{"compound": "Ti2NbO6", "space_group": "P-31m", "method": "DFT (r2SCAN)", "cell volume per atom [A^3/atom]": 10.6}